[LAK ΔSCF on r2SCAN geometries] non-crystalline In–Ga–Zn oxide with [In]:[Ga]:[Zn] = 1:3:6, O atom (of those within 4 Å) whose 1s level changes most at an O vacancy holding one H (charge -1; with two electrons trapped on metals) (remark: not checked against measurements; a learned potential made the glass; some sites may ionize in a larger cell; some sites aren't minima in HSE06; some sites include a lasting rearrangement of the glass; most sites are probably less stable than at charge +1): dispersion (1 s.d.) of oxygen 1s core-level shifts among 31 sites = 0.41 eV
[LAK ΔSCF on r2SCAN geometries] amorphous In-Ga-Zn oxide (In:Ga:Zn = 2:1:1), O atom (of those within 4 Å) whose 1s level changes most at interstitial H (charge -1) (remark: not checked against measurements; a learned potential made the glass; some sites aren't minima in HSE06; some sites include a lasting rearrangement of the glass; most sites probably have a lower form): dispersion (1 s.d.) of oxygen 1s core-level shifts among 32 sites = 0.39 eV